First-principles data

DFT (r2SCAN) run on rock-salt protactinium mononitride (100) surface, PaN termination above PaN finished: work function = 2.41 eV
DFT (r2SCAN) run on Sr₂Ni₃CuSi₂ (101̄1) surface in P3m1, a half-occupied layer of Ni termination above Cu finished: work function = 3.21 eV